Calculated properties

With MACE-MPA-0 (machine-learned potential), we obtain for tetragonal CeAu4ZnGa in I-4m2, No. 119 an elastic Debye temperature of 135.1 K. Calculations on a (100)-oriented film of barium thioaluminate (about 8 Å thick (on the ordered crystal's own axes)) with r²SCAN yield an electron affinity of 2.59 eV. Calculations on Y2NO in R-3m with PBEsol yield a bulk modulus of 167 GPa. With r2SCAN+D3(BJ), we obtain for a nanosheet of hexagonal bismuth selenobromide in P63mc, No. 186 (1 layer) (remark: doubtful) an ionization potential of 6.79 eV. Calculations on a neutral H vacancy in RbHS in P21/m (36-atom cell) with LDA yield a net spin moment of the cell of 1 μB and a largest spin moment on one atom of 0.802 μB. Calculations on the (11-20) face of hexagonal SrAuAs in P63/mmc, No. 194 (11.1 Å film) with HISS yield an ionization potential of 4.00 eV. With PBEsol, we obtain for the (110) surface of Pt3Ni2Au in P4/mmm (3.9 Å film) a magnetic moment of 0.48 μB/atom. With r²SCAN, we obtain for the (010) face of orthorhombic TiTaMo4 in Cmmm, No. 65 (19.1 Å film) a surface energy of 4.06 J/m2. With r²SCAN, we obtain for a substitutional Ni impurity at the As site (Ni_{As}) in orthorhombic SrFe2NAs in Cmcm, No. 63 (1 in 6) (remark: doubtful: the cells may be in different spin or electronic states, so their differences needn't come from the stated change) a substitution energy of -2.70 eV. With PBEsol, we obtain for a sheet of WV3Se8 a work function of 5.47 eV. With LAK, we obtain for Ta4C5 in I4/m (remark: doubtful: it includes the strain energy of another functional's geometry) a formation energy of -0.25 eV/atom. Calculations on orthorhombic SrInGaS4 in I222, No. 23 with r2SCAN+D3(BJ) yield an onset of strong absorption (10 per μm) of 3.710 eV, a reflectance at 589 nm of 17.41 %, a refractive index at 589 nm of 2.432, an extinction coefficient at 589 nm of 0.000, a refractive index at 193 nm of 2.564 and an extinction coefficient at 193 nm of 1.895. Calculations on tetragonal Pd7AlGe2 in I4/mmm, No. 139 with r²SCAN yield a lattice constant a of 4.001 Å and a lattice constant c of 19.49 Å. Calculations on the (010) face of orthorhombic Fe5Ir in Cmmm, No. 65 (17.3 Å film) with r²SCAN yield a work function of 3.58 eV. With SG4, we obtain for the (100) surface of Ta5Pt in C2/m (14.4 Å film) a density of states within about 0.2 eV of the Fermi level of 1.004 states/eV per atom. Calculations on tetragonal Mg2CdN2 in I4/mmm, No. 139 with r²SCAN yield a volume of 12.9 Å³/atom.